DFT results

PBEsol gives the Au<sub>2</sub>SnBi (100) surface (space group Pmmn) (6.6 Å thick film) a density of states within about 0.2 eV of the Fermi level of 0.491 states/eV per atom.